Kwant gives cubic indium monoarsenide in F-43m (inversion: 0.41, field: 1.5) a tunnelling current density of 3966.1 kA/cm².